Simulation summary

Interstitial iron in wurtzite InAs (P63mc) was studied in the study of a defect (r2SCAN+rVV10, against HSE06's band edges), where its defect's formation energy in mid-gap, under the growth that favours it equals 1.83 eV and its interstitial's formation energy in mid-gap, from its element equals 1.83 eV.

Substitutional nitrogen on the oxygen site in CaO3 (Aea2) was studied in the study of a defect (r2SCAN, against HSE06's band edges), where its defect's formation energy in mid-gap, under the growth that favours it equals 1.03 eV and its defect's formation energy in mid-gap on its cheapest site, under the growth that favours it equals 1.03 eV.